Simulation summary

With GAM, we obtain for BeCd₆S₇ (R3m) (remark: doubtful: it includes the strain energy of another functional's geometry) a formation energy of -0.5 eV/atom.
Calculations on BaSr₄Mg (Amm2) with DFT-HSE06 yield a formation energy of 0.1 eV/atom.